Calculated properties

PBEsol on HSE06 geometries predicts that Ni on Ti's site in rutile TiO2 in P42/mnm (charge -1, spin 1/2, about C2h symmetry, nucleus: Ti with 6 O at 1.86 to 2.01 Å, 3.53 Å from the atom with the most spin, mean of 4 alike) (remark: not checked against measurements) has an e²qQ/h of ⁴⁷Ti of -21.4 MHz. HSE06 hybrid DFT gives substitutional Ti on the Mg site adjacent to substitutional Na on the Mg site in periclase (MgO) (charge -1, spin 1, about C2v symmetry, nucleus: Ti with 6 O at 2.13 to 2.20 Å, part of the defect and with the most spin) (remark: not checked against measurements) an e²qQ/h of ⁴⁷Ti of -37.7 MHz and a nuclear quadrupole coupling asymmetry η of 0.31.